[r2SCAN] In7Au2Rh2Na(111) slab (Cmm2): r2SCAN E_ads(CO2, molecular) = -0.32 eV
[r2SCAN] CuY2ErO6(1-10) slab (P-1) (remark: 4f levels left out): VBM depth below vacuum = 6.13 eV
[PBEsol] ZnTm6Sb2 (P-62m): E_f = -0.59 eV per atom
[r2SCAN] HfSe (P-6m2): K0 = 136 GPa
[r2SCAN+D4] WTe2SO12 (P-1): shear modulus = 49 GPa, Young's modulus E = 109 GPa
[the study of adsorption in HSE06 (starting from r2SCAN+rVV10's structures)] SnCdAg2Se2S2(010) slab (Pc): HSE06 adsorption energy of O = 2.51 eV, HSE06 adsorption energy of S = 0.94 eV, oxygen adsorption energy minus sulfur adsorption energy with the HSE06 hybrid functional = 1.57 eV
[r2SCAN] In2Cu9Sr(001) slab (P4/mbm) (remark: on the Cu side of (001), next to Cu): Ea(NH3(g) dissociative adsorption, r2SCAN) = 0.51 eV, energy barrier for NH3 dissociation from the molecularly adsorbed state (r²SCAN) = 1.51 eV, DFT-r2SCAN transition-state energy for bond cleavage in NH3 = 0.51 eV, r2SCAN final-state (FS) energy of NH3 split into neighbouring adsorbates = -0.23 eV
[r2SCAN] Al2HfO5 (Pbam), (101) surface: E_surf = 1.63 J/m^2
[HSE06] Ba3Sc2O5F2 (I4/mmm): atomic volume = 15.9 Å³ per atom
[r2SCAN] AlCo5Th4Si14 (I4): shear modulus = 70 GPa, Young's modulus E = 178 GPa
[r2SCAN+rVV10] As2TeSe2 (C2/m): donor level depth EC − ED (hydrogenic model) = 3.0 meV, orbit radius of a donor electron in the hydrogenic model = 46.6 Å, total (electronic + ionic) dielectric constant ε0 for screening of a point charge = 53.2
[r2SCAN] Pd4Mg3P(001) slab (P4/nmm): work function Φ = 5.32 eV